DFT results

| compound | theory | remark | result |
|---|---|---|---|
| cubic LaPb$_3$ (110) deposited on hexagonal AlN (11$\bar{2}$0) | r2SCAN+rVV10 | this method failed a lab check: work of separation | ideal work of separation 0.952 J m-2 |
| Ni (001) on top of orthorhombic perovskite-type SrSnO$_3$ (001) | r2SCAN+rVV10 | - | equilibrium interface separation d$_{eq}$ 1.02 angstrom |
| cubic LaTe (100) deposited on cubic CsPbCl$_3$ (100) | r2SCAN+rVV10 | - | shortest distance across the interface 2.92 angstrom; interface dipole barrier 0.0222 eV |
| CuZn (110) on top of fluorite-type ThO$_2$ (111) | r2SCAN+rVV10 with HSE06 band edges | - | electron Schottky barrier 2.75 eV |
| tetragonal Pd$_4$S (100) deposited on tetragonal SnO (001) | r2SCAN+rVV10 | - | shortest distance across the interface 2.63 angstrom; interface dipole barrier 0.803 eV |
| P6/mmm TaB2(10-11) on Pnma CoB(001), fit 2 | r2SCAN+rVV10 | - | ideal work of separation 3.61 J m-2; shortest distance across the interface 1.74 angstrom; contact potential difference (CPD) -0.423 eV |
| Cu(001) on ZrC(110) (rock salt structure) | r2SCAN+rVV10 | - | equilibrium interface separation d$_{eq}$ 1.85 angstrom |
| Au$_3$Nb in contact with amorphous HfSiO$_4$ | r2SCAN with HSE06 band edges | a learned potential made the glass; doubtful | hole Schottky barrier 4.08 eV |
| cubic LaN (100) deposited on B1 MgO (100) | r2SCAN+rVV10 | - | ideal work of separation 0.530 J m-2; shortest distance across the interface 2.61 angstrom; interface dipole barrier 0.0284 eV |
| P21/m ZrTe3(001) on P-1 Ca2V2O7(001) | r2SCAN+rVV10 | this method failed a lab check: work of separation | ideal work of separation 0.342 J m-2 |
| cubic KBr (100) deposited on tetragonal Ca$_4$Sb$_2$O (001) | r2SCAN+rVV10 | - | ideal work of separation 0.638 J m-2; shortest distance across the interface 3.04 angstrom; interface dipole barrier -1.16 eV |
| Ni(111) on La-ended La2SiO5(010) (X1 oxyorthosilicate structure) | r2SCAN+rVV10 | this method failed a lab check: a work of adhesion's change between two substrates | ideal work of separation 1.22 J m-2; min(W$_{sep}$, 2γ_metal) 1.22 J m-2; contact angle θ 120 ° |